G0W0 with spin-orbit coupling gives Cs2Ca2BrCl5 in No. 97 a calculated bandgap energy of 8.00 eV.